First-principles data

Calculations on V3WTe7Se (space group R3m, No. 160) with r2SCAN+rVV10 yield a sizes of spin moments (with spin-orbit coupling, V) of 1.20 μB and a net spin moment (with spin-orbit coupling) of 1.02 μB per formula unit.